DFT results

We ran harmonic transition-state theory on RPBE//rev-vdW-DF2 on the surface reaction CH₃C(C)CC(CH)CH₂(ads) + O(ads) → CH₂C(C)CC(CH)CH₂(ads) + OH(ads) on Ru(101̄5) and found that its log10(kf/s⁻¹) at 200 °C, per site at unit coverages is -1.9, its log10(kf/s⁻¹) at 300 °C, per site at unit coverages is 0.6, its log10(kf/s⁻¹) at 400 °C, per site at unit coverages is 2.3 and its base-10 logarithm of the per-site reverse rate constant in s⁻¹ at 300 °C and unit coverages is 3.1.

When the reaction CH2CCHCCH* → CH2CCH* + CHC* on Mo(111) is calculated with harmonic transition-state theory on optB88-vdW//rev-vdW-DF2 (remark: the same calculation in rev-vdW-DF2 missed its lab check on barriers), the log10 of the rate constant of the forward reaction in s⁻¹ at 200 °C is 7.2, the log10 of the rate constant of the forward reaction in s⁻¹ at 300 °C is 8.3, the log10 of the rate constant of the forward reaction in s⁻¹ at 400 °C is 9.1, the base-10 logarithm of the per-site reverse rate constant in s⁻¹ at 300 °C and unit coverages is -0.5 and the base-10 logarithm of the reactive sticking coefficient at 300 °C is 0.0.